monoclinic MgCd₃Hg₂S₆ (space group Cm) by r2SCAN -> lattice constant a 13.72 Å, lattice constant b 4.149 Å, lattice constant c 11.70 Å
tetragonal Ge₁₃C (space group I4̄m2), neutral Ge vacancy (V(Ge)) (site 6 of 7), C-rich limit, 28-atom supercell by r2SCAN -> formation energy 2.80 eV
monoclinic La₆CO₅ (space group C2/m), (010) slab, d_slab = 10.9 Å by r²SCAN+D3(BJ)-ATM -> surface energy 1.29 J/m²
cubic Sr₂AuSb (space group Fm3̄m), (110) slab, d_slab = 13.7 Å by PET-OMat-S (machine-learned potential) -> surface energy 0.48 J/m²
monoclinic BaAgBiSe₃ (space group P2₁/m), (010) slab, d_slab = 4.3 Å by HISS -> computed band gap 2.59 eV
Rh2Co5 (space group R-3m) by r2SCAN -> volume 11.9 Å³ per atom
trigonal Nb₂Ru (space group P3̄m1), neutral Nb vacancy (V(Nb)) (next to 2 Nb and 6 Ru), 54-atom simulation cell by OFR2 -> density of states within about 0.4 eV of the Fermi level 0.615 states/eV per atom
tetragonal Mn₂Au₃Al (space group P4mm), (110) slab, d_slab = 4.8 Å by HSE06 (remark: doubtful) -> work function 4.57 eV
monoclinic Zr₂Nb₃TaGe₄ (space group Pm) by SevenNet-l3i5 (machine-learned potential) -> shear modulus (Hill average) 60.47 GPa, Young's modulus (Hill average) 160.1 GPa, highest zone-centre vibration of the computed cell 264.6 cm⁻¹, energy of mixing from Zr5TaGe4 and Nb5TaGe4 in the P4/m structure 14.41 meV/atom, Poisson's ratio (Hill average) 0.324, longitudinal speed of sound in a polycrystal 5.175 km/s
orthorhombic TiNi₂Cu (space group Pmmn), (001) slab, d_slab = 4.4 Å by PBEsol -> surface energy 2.26 J/m²
triclinic H₄CdCN₂OCl₂ (space group P1̄), P atom occupying an O lattice site (P(O)), 1 out of 4 by rVV10 -> lattice constant a 3.876 Å, lattice constant b 8.217 Å, lattice constant c 9.586 Å, mean distance from the doped site to its nearest neighbour 1.826 Å, change in volume per atom 3.312 %
tetragonal Hf₂Pt₉Ga (space group P4/mmm), neutral Hf vacancy (V(Hf)), 24-atom simulation cell by optB88-vdW -> density of states within about 0.4 eV of the Fermi level 0.643 states/eV per atom
trigonal Nb₄V₂Mo₃ (space group P3̄m1), (112̄0) slab, d_slab = 6.7 Å by HSE06 -> computed band gap 0.00 eV
hexagonal Mg₂MnNi₃ (space group P6₃/mmc), (101̄0) slab, d_slab = 12.7 Å by r2SCAN -> surface energy 1.65 J/m²
Fe2Co2Ni (space group I4mm), (100) surface, 7.4 Å film by CHGNet 0.3.0 (machine-learned potential) -> surface energy 1.58 J/m²
Hf₄C₃N, thin (110)-oriented layer, approximately 11 Å thick, {100} in cubic notation, with silicon replacing the outermost carbon by rev-vdW-DF2 -> work function 4.71 eV
orthorhombic Sc₇Si₂Te₂ (space group Imm2), Ga atom occupying a Si lattice site (Ga(Si)), 1 out of 6 by PBEsol -> substitution energy 0.53 eV
orthorhombic LaTaO₄, Rh atom occupying a Ta lattice site (Rh(Ta)), 1 out of 4 by r2SCAN -> net spin moment of the cell 2 μB, largest spin moment on one atom 1.060 μB
monoclinic Co₃AlCu₃ (space group Cm) by PBEsol -> volume 11.5 Å³ per atom
orthorhombic Ba₂SeTe (space group Pmmn) by SevenNet-l3i5+D3(BJ) (machine-learned potential) -> volume 39.0 Å³ per atom
Sr4In8O15N (space group Pm) by r2SCAN -> lattice constant a 6.691 Å, lattice constant b 6.721 Å, lattice constant c 9.504 Å
HfCrFeAl (space group F-43m), Ni substituting for Fe, 1 in 8 by r2SCAN (remark: doubtful) -> net spin moment of the cell 26 μB, largest spin moment on one atom 3.351 μB
tetragonal MgLaRhSi₂ (space group I4̄m2) by LDA -> density of states within about 0.2 eV of the Fermi level 0.438 states/eV per atom
rhombohedral Pt₃Zn₂ (space group R3̄m), (101̄1) slab, d_slab = 4.8 Å by r2SCAN -> mean distance to the nearest neighbour 2.489 Å, distance between the film's outermost nuclei 4.578 Å, shortest distance between two atoms 2.439 Å